DFT results

Nd1 Rb1 Te2 (#166) by GW (G₀W₀@r2SCAN) (remark: 4f levels left out) → calculated smallest valence-to-conduction band separation at the same k-point 3.35 eV, Z factor at the valence band edge 0.78, QP renormalization factor Z$_{CBM}$ 0.79, calculated band gap including spin-orbit coupling 2.32 eV, calculated lowest direct energy gap with spin–orbit effects 3.14 eV
FeTaNbO$_6$ (P4$_2$nm) by HSE06 → calculated smallest valence-to-conduction band separation at the same k-point 2.18 eV, calculated band gap including spin-orbit coupling 2.12 eV
YVSe$_2$S$_2$ (P-1) by HSE06 → calculated smallest valence-to-conduction band separation at the same k-point 1.84 eV, calculated band gap including spin-orbit coupling 1.71 eV
lithium yttrium borohydride (P-42m) by HSE06 → calculated smallest valence-to-conduction band separation at the same k-point 7.24 eV, calculated band gap including spin-orbit coupling 6.93 eV
Rb2YbMgAs2 (P-4m2) by HSE06 → calculated smallest valence-to-conduction band separation at the same k-point 1.26 eV, calculated band gap including spin-orbit coupling 0.72 eV, calculated lowest direct energy gap with spin–orbit effects 0.77 eV
mercuric molybdate (C2/c) by HSE06 → calculated smallest valence-to-conduction band separation at the same k-point 3.84 eV, calculated band gap including spin-orbit coupling 3.53 eV, calculated lowest direct energy gap with spin–orbit effects 3.80 eV
C14H12N2O4S (P21) by HSE06 → calculated smallest valence-to-conduction band separation at the same k-point 3.19 eV, calculated band gap including spin-orbit coupling 3.17 eV
Li$_2$MgPuS$_4$ (P2/m) by HSE06 → calculated smallest valence-to-conduction band separation at the same k-point 1.88 eV